r2SCAN+rVV10 predicts that the Pd_6 cluster on the bare CoSi₂(111) surface, Si-Co-Si trilayer termination (remark: this method missed its lab check; reactions weren't searched for, so a lower one may exist) has a relative energy of the surface-bond-cleaving geometry versus the lowest-lying intact geometry of 0.00 eV.
r2SCAN+rVV10 gives a 4-atom cobalt cluster on the α-cristobalite SiO₂(101) surface functionalized with 4.9 NH₂ groups per nm² (remark: the surface is metastable, as it has a lower form; this method missed its lab check; reactions weren't searched for, so a lower one may exist) a relative energy of the surface-bond-cleaving geometry versus the lowest-lying intact geometry of -0.88 eV.
r2SCAN+rVV10 predicts that Mg_6 cluster supported on a MoSe₂ monolayer (remark: this method missed its lab check; reactions weren't searched for, so a lower one may exist) has a relative energy of the surface-bond-cleaving geometry versus the lowest-lying intact geometry of -2.00 eV.
r2SCAN+rVV10 predicts that a supported 4-atom W cluster on adsorbate-free C54-TiSi₂(001) (remark: the thin slab distorts; the surface is metastable, as it has a lower form; this method missed its lab check; reactions weren't searched for, so a lower one may exist) has a relative energy of the surface-bond-cleaving geometry versus the lowest-lying intact geometry of -3.60 eV.
r2SCAN+rVV10 predicts that W_4 on clean monoclinic WO₃(001) (remark: this method missed its lab check; reactions weren't searched for, so a lower one may exist) has a relative energy of the surface-bond-cleaving geometry versus the lowest-lying intact geometry of -0.63 eV.
r2SCAN+rVV10 gives a 3-atom Nb cluster on the β-Si₃N₄(10-10) surface terminated by 4.5 NH₂ and 4.5 NH per nm² (remark: this method missed its lab check; reactions weren't searched for, so a lower one may exist) a relative energy of the surface-bond-cleaving geometry versus the lowest-lying intact geometry of -2.30 eV.